DFT results

crystal; symmetry; case; theory; result
Ti2PN; P63/mmc; spin-orbit: if heavy; r²SCAN; "phonon-limited resistivity at 300 K along the best direction in r2SCAN, with any correction for spin-orbit coupling 20.99 μΩ cm; ratio of the highest to the lowest resistivity by direction in r2SCAN, with any correction for spin-orbit coupling 1.02; phonon-limited resistivity at 77 K by Ziman's formula in r2SCAN, with any correction for spin-orbit coupling 1.05 μΩ cm; rise of the phonon-limited resistivity with temperature at 300 K in r2SCAN, with any correction for spin-orbit coupling 0.467 % per K; Drude lifetime of the electrons at 300 K in r2SCAN, with any correction for spin-orbit coupling 31.5 fs; plasma energy in r2SCAN 2.70 eV"
ordered Zr₀.₂₅Ti₀.₇₅C; R3̄m; spin-orbit: if heavy; r²SCAN; "phonon-limited resistivity at 300 K along the best direction in r2SCAN, with any correction for spin-orbit coupling 13.59 μΩ cm; ratio of the highest to the lowest resistivity by direction in r2SCAN, with any correction for spin-orbit coupling 1.08; phonon-limited resistivity at 77 K by Ziman's formula in r2SCAN, with any correction for spin-orbit coupling 0.58 μΩ cm; rise of the phonon-limited resistivity with temperature at 300 K 0.533 % per K; Drude lifetime of the electrons at 300 K in r2SCAN, with any correction for spin-orbit coupling 25.2 fs; plasma energy in r2SCAN, with any correction for spin-orbit coupling 3.68 eV"
Nb5TcNi2B6; Cm; -; r²SCAN; phonon-limited resistivity at 300 K along the best direction in r2SCAN, with any correction for spin-orbit coupling 48.73 μΩ cm
Ti₂CSe; P6₃/mmc; spin-orbit: if heavy; r²SCAN; "phonon-limited resistivity at 300 K along the best direction in r2SCAN, with any correction for spin-orbit coupling 20.48 μΩ cm; ratio of the highest to the lowest resistivity by direction in r2SCAN, with any correction for spin-orbit coupling 1.27; phonon-limited resistivity at 77 K by Ziman's formula in r2SCAN, with any correction for spin-orbit coupling 1.31 μΩ cm; rise of the phonon-limited resistivity with temperature at 300 K in r2SCAN, with any correction for spin-orbit coupling 0.461 % per K; Drude lifetime of the electrons at 300 K in r2SCAN, with any correction for spin-orbit coupling 30.3 fs; plasma energy in r2SCAN 2.70 eV"
Sc₅N₄; R3̄m; -; r²SCAN; phonon-limited resistivity at 300 K along the best direction in r2SCAN, with any correction for spin-orbit coupling 26.94 μΩ cm
VN; P63/mmc; spin-orbit: if heavy; r²SCAN; "phonon-limited resistivity at 300 K along the best direction in r2SCAN, with any correction for spin-orbit coupling 18.98 μΩ cm; ratio of the highest to the lowest resistivity by direction in r2SCAN, with any correction for spin-orbit coupling 1.06; phonon-limited resistivity at 77 K by Ziman's formula in r2SCAN, with any correction for spin-orbit coupling 0.84 μΩ cm; rise of the phonon-limited resistivity with temperature at 300 K 0.491 % per K; Drude lifetime of the electrons at 300 K in r2SCAN, with any correction for spin-orbit coupling 28.0 fs; plasma energy in r2SCAN, with any correction for spin-orbit coupling 2.98 eV"
Sc₃Si₅; P6̄2m; spin-orbit: if heavy; r²SCAN; "phonon-limited resistivity at 300 K along the best direction in r2SCAN, with any correction for spin-orbit coupling 40.52 μΩ cm; ratio of the highest to the lowest resistivity by direction in r2SCAN, with any correction for spin-orbit coupling 1.09; phonon-limited resistivity at 77 K by Ziman's formula in r2SCAN, with any correction for spin-orbit coupling 4.36 μΩ cm; rise of the phonon-limited resistivity with temperature at 300 K in r2SCAN, with any correction for spin-orbit coupling 0.395 % per K; Drude lifetime of the electrons at 300 K in r2SCAN, with any correction for spin-orbit coupling 9.8 fs; plasma energy in r2SCAN 3.46 eV"
Sc₇B₈O₃; P3̄m1; -; r²SCAN; phonon-limited resistivity at 300 K along the best direction in r2SCAN, with any correction for spin-orbit coupling 21.03 μΩ cm
NiGaSi; F4̄3m; spin-orbit: if heavy; r²SCAN; "phonon-limited resistivity at 300 K along the best direction in r2SCAN, with any correction for spin-orbit coupling 7.44 μΩ cm; ratio of the highest to the lowest resistivity by direction in r2SCAN, with any correction for spin-orbit coupling 1.00; phonon-limited resistivity at 77 K by Ziman's formula in r2SCAN, with any correction for spin-orbit coupling 0.92 μΩ cm; rise of the phonon-limited resistivity with temperature at 300 K in r2SCAN, with any correction for spin-orbit coupling 0.384 % per K; Drude lifetime of the electrons at 300 K in r2SCAN, with any correction for spin-orbit coupling 11.0 fs; plasma energy in r2SCAN, with any correction for spin-orbit coupling 7.73 eV"
ZrBeC; P63/mmc; spin-orbit: if heavy; r²SCAN; "phonon-limited resistivity at 300 K along the best direction in r2SCAN, with any correction for spin-orbit coupling 6.80 μΩ cm; ratio of the highest to the lowest resistivity by direction in r2SCAN, with any correction for spin-orbit coupling 1.27; phonon-limited resistivity at 77 K by Ziman's formula in r2SCAN, with any correction for spin-orbit coupling 0.45 μΩ cm; rise of the phonon-limited resistivity with temperature at 300 K 0.473 % per K; Drude lifetime of the electrons at 300 K in r2SCAN, with any correction for spin-orbit coupling 34.7 fs; plasma energy in r2SCAN, with any correction for spin-orbit coupling 4.39 eV"
Zr₃O; P6₃22; -; r²SCAN; phonon-limited resistivity at 300 K along the best direction in r2SCAN, with any correction for spin-orbit coupling 64.64 μΩ cm
YCF; C2/m; spin-orbit: if heavy; r²SCAN; "phonon-limited resistivity at 300 K along the best direction in r2SCAN, with any correction for spin-orbit coupling 12.60 μΩ cm; ratio of the highest to the lowest resistivity by direction in r2SCAN, with any correction for spin-orbit coupling 81.34; phonon-limited resistivity at 77 K by Ziman's formula in r2SCAN, with any correction for spin-orbit coupling 4.44 μΩ cm; rise of the phonon-limited resistivity with temperature at 300 K in r2SCAN, with any correction for spin-orbit coupling 0.381 % per K; Drude lifetime of the electrons at 300 K in r2SCAN, with any correction for spin-orbit coupling 9.0 fs; plasma energy in r2SCAN 4.34 eV"
Nb₂BC; Cmcm; spin-orbit: if heavy; r²SCAN; "phonon-limited resistivity at 300 K along the best direction in r2SCAN, with any correction for spin-orbit coupling 25.35 μΩ cm; ratio of the highest to the lowest resistivity by direction in r2SCAN, with any correction for spin-orbit coupling 1.32; phonon-limited resistivity at 77 K by Ziman's formula in r2SCAN, with any correction for spin-orbit coupling 3.31 μΩ cm; rise of the phonon-limited resistivity with temperature at 300 K in r2SCAN, with any correction for spin-orbit coupling 0.414 % per K; Drude lifetime of the electrons at 300 K in r2SCAN, with any correction for spin-orbit coupling 7.5 fs; plasma energy in r2SCAN, with any correction for spin-orbit coupling 4.78 eV"
Ni₃ZnSi₂; P6/mmm; spin-orbit: if heavy; r²SCAN; "phonon-limited resistivity at 300 K along the best direction in r2SCAN, with any correction for spin-orbit coupling 7.02 μΩ cm; ratio of the highest to the lowest resistivity by direction in r2SCAN, with any correction for spin-orbit coupling 5.78; phonon-limited resistivity at 77 K by Ziman's formula 2.25 μΩ cm; rise of the phonon-limited resistivity with temperature at 300 K in r2SCAN, with any correction for spin-orbit coupling 0.372 % per K; Drude lifetime of the electrons at 300 K in r2SCAN, with any correction for spin-orbit coupling 10.9 fs; plasma energy in r2SCAN, with any correction for spin-orbit coupling 5.36 eV"
Mg₄In₃H₂; I4/mmm; spin-orbit: if heavy; r²SCAN; "phonon-limited resistivity at 300 K along the best direction in r2SCAN, with any correction for spin-orbit coupling 6.86 μΩ cm; ratio of the highest to the lowest resistivity by direction in r2SCAN, with any correction for spin-orbit coupling 5.81; phonon-limited resistivity at 77 K by Ziman's formula in r2SCAN, with any correction for spin-orbit coupling 1.86 μΩ cm; rise of the phonon-limited resistivity with temperature at 300 K in r2SCAN, with any correction for spin-orbit coupling 0.358 % per K; Drude lifetime of the electrons at 300 K in r2SCAN, with any correction for spin-orbit coupling 9.7 fs; plasma energy in r2SCAN, with any correction for spin-orbit coupling 7.31 eV"
Pd₃Ag₂Zn; P4/mmm; spin-orbit: if heavy; r²SCAN; "phonon-limited resistivity at 300 K along the best direction in r2SCAN, with any correction for spin-orbit coupling 2.55 μΩ cm; ratio of the highest to the lowest resistivity by direction in r2SCAN, with any correction for spin-orbit coupling 1.14; phonon-limited resistivity at 77 K by Ziman's formula in r2SCAN, with any correction for spin-orbit coupling 0.48 μΩ cm; rise of the phonon-limited resistivity with temperature at 300 K in r2SCAN, with any correction for spin-orbit coupling 0.353 % per K; Drude lifetime of the electrons at 300 K 44.2 fs; plasma energy in r2SCAN 6.45 eV"
Sc₂BSe; P6₃/mmc; spin-orbit: if heavy; r²SCAN; "phonon-limited resistivity at 300 K along the best direction in r2SCAN, with any correction for spin-orbit coupling 42.36 μΩ cm; ratio of the highest to the lowest resistivity by direction in r2SCAN, with any correction for spin-orbit coupling 6.53; phonon-limited resistivity at 77 K by Ziman's formula in r2SCAN, with any correction for spin-orbit coupling 5.51 μΩ cm; rise of the phonon-limited resistivity with temperature at 300 K in r2SCAN, with any correction for spin-orbit coupling 0.415 % per K; Drude lifetime of the electrons at 300 K in r2SCAN, with any correction for spin-orbit coupling 6.8 fs; plasma energy in r2SCAN, with any correction for spin-orbit coupling 3.50 eV"
Ni2AsSe; P-6m2; spin-orbit: if heavy; r²SCAN; "phonon-limited resistivity at 300 K along the best direction in r2SCAN, with any correction for spin-orbit coupling 24.32 μΩ cm; ratio of the highest to the lowest resistivity by direction in r2SCAN, with any correction for spin-orbit coupling 1.07; phonon-limited resistivity at 77 K by Ziman's formula 4.35 μΩ cm; rise of the phonon-limited resistivity with temperature at 300 K in r2SCAN, with any correction for spin-orbit coupling 0.355 % per K; Drude lifetime of the electrons at 300 K in r2SCAN, with any correction for spin-orbit coupling 7.5 fs; plasma energy in r2SCAN, with any correction for spin-orbit coupling 5.13 eV"
AlZr₃N₂; P6₃/mmc; -; r²SCAN; phonon-limited resistivity at 300 K along the best direction in r2SCAN, with any correction for spin-orbit coupling 61.90 μΩ cm
YSc₂Al₉; Cmmm; -; r²SCAN; phonon-limited resistivity at 300 K along the best direction in r2SCAN, with any correction for spin-orbit coupling 7.04 μΩ cm
ZrTiN; Pmmn; -; r²SCAN; phonon-limited resistivity at 300 K along the best direction in r2SCAN, with any correction for spin-orbit coupling 28.65 μΩ cm
RuB; I41md; -; r²SCAN; phonon-limited resistivity at 300 K along the best direction in r2SCAN, with any correction for spin-orbit coupling 26.18 μΩ cm
SrCuGa₃; I4mm; spin-orbit: if heavy; r²SCAN; "phonon-limited resistivity at 300 K along the best direction in r2SCAN, with any correction for spin-orbit coupling 11.32 μΩ cm; ratio of the highest to the lowest resistivity by direction in r2SCAN, with any correction for spin-orbit coupling 1.36; phonon-limited resistivity at 77 K by Ziman's formula in r2SCAN, with any correction for spin-orbit coupling 2.25 μΩ cm; rise of the phonon-limited resistivity with temperature at 300 K in r2SCAN, with any correction for spin-orbit coupling 0.352 % per K; Drude lifetime of the electrons at 300 K in r2SCAN, with any correction for spin-orbit coupling 10.3 fs; plasma energy in r2SCAN, with any correction for spin-orbit coupling 6.20 eV"
NaNiAl₄As₂; R3̄m; spin-orbit: if heavy; r²SCAN; "phonon-limited resistivity at 300 K along the best direction in r2SCAN, with any correction for spin-orbit coupling 14.65 μΩ cm; ratio of the highest to the lowest resistivity by direction in r2SCAN, with any correction for spin-orbit coupling 41.42; phonon-limited resistivity at 77 K by Ziman's formula in r2SCAN, with any correction for spin-orbit coupling 2.00 μΩ cm; rise of the phonon-limited resistivity with temperature at 300 K in r2SCAN, with any correction for spin-orbit coupling 0.409 % per K; Drude lifetime of the electrons at 300 K in r2SCAN, with any correction for spin-orbit coupling 23.9 fs; plasma energy in r2SCAN, with any correction for spin-orbit coupling 3.07 eV"